DFT results

| formula | symmetry | experiment | theory | remark | formation energy [eV/atom] |
|---|---|---|---|---|---|
| Al5As3Sb2 | Imm2, no. 44 | - | BEEF-vdW | - | -0.33 |
| Ga2Al3As4N | R3m, no. 160 | - | DFT-PBEsol | - | -0.33 |
| Fe2Co2Al | R-3m, no. 166 | - | DFT (r2SCAN) | - | -0.29 |
| Y4NbV3Si4 | I-42m | - | BEEF-vdW | doubtful | -0.58 |
| Cd2Mg3ZnTe6 | P1 | - | DFT-PBEsol | - | -0.60 |
| PdIn2 | Fm-3m | - | RPA@r2SCAN | - | -0.45 |
| ScYO4 | Cm, no. 8 | - | revTPSS | - | -2.95 |
| TiZrSn2Bi2 | P4mm, no. 99 | - | DFT (r2SCAN) | - | -0.27 |
| La2N | P-3m1, no. 164 | - | hybrid DFT (HSE06) | - | -0.90 |
| Al3B2P5 | R3m, no. 160 | - | PET-MAD-S 1.6 (machine-learned potential) | - | -0.35 |
| AgTlS | P-6m2 | AgTlS (phase not stated): formation enthalpy = -73.3 kJ/mol (298 K, EMF) | RPA@r2SCAN | - | -0.30 |
| CdHg4SSe4 | I-4m2, no. 119 | - | hybrid DFT (HSE06) | - | -0.39 |
| In2GeSTe2 | P3m1, no. 156 | - | DFT (r2SCAN) | - | -0.27 |
| Pd4GeSi | P4/mmm | - | DFT-PBEsol | - | -0.57 |
| BeZnGe2P2As2 | P1, no. 1 | - | DFT-PBEsol | - | -0.18 |
| RbAlBr6 | P1, no. 1 | - | MACE-MPA-0 (machine-learned potential) | - | -1.25 |
| Mo3Co | Pm-3n, no. 223 | - | MS1 | - | 0.08 |
| CdZrGeO5 | C2/c, no. 15 | - | hybrid DFT (HSE06) | - | -2.27 |
| Cs2Li4BiSb | Pmm2, no. 25 | - | r2SCAN+D4 | - | -0.65 |
| TaNb2Pd3 | P4/mmm, no. 123 | - | DFT (r2SCAN) | - | -0.30 |
| CdHg4Zn3Te8 | P3m1, no. 156 | - | PET-OMat-S (machine-learned potential) | - | -0.29 |
| VTa4NbC6 | P3m1, no. 156 | - | rSCAN | - | -0.70 |
| Ti5C2N3 | P-6m2, no. 187 | - | DFT-PBEsol | - | -1.02 |
| Hg7SeTe6 | R3m | - | DFT (LDA) | - | -0.14 |